Calculated properties

The (11$\bar{2}$0) face of V$_{2}$GaC (R$\bar{3}$m) (film thickness 4.4 Å) was studied in GGA-PBEsol, where its E<sub>surf</sub> equals 2.76 J m⁻².